Calculated properties

formula, system, theory, remark, net Pt atom uptake per ALD cycle at 200 °C [atoms/nm²], net Pt atom uptake per ALD cycle at 300 °C [atoms/nm²], net Pt atom uptake per ALD cycle at 400 °C [atoms/nm²]
thermal ALD cycle Pt(CH2CHCH2)2 / purge / O2 / purge for Pt on Pt(111), "doses: 10 Pa for 2 s then 100 Pa for 10 s, with 5 s purges", a mean-field microkinetic model on RPBE//rev-vdW-DF2 (worse than guessing on published processes), "this model missed its lab check; the precursor already loosens a ligand as it lands; the model has no sink for the precursor's carbon, so any that stays limits growth; unlimited, CVD-like growth from an endless supply of gas, with solid C favoured", 0.39, 6.2, 4.6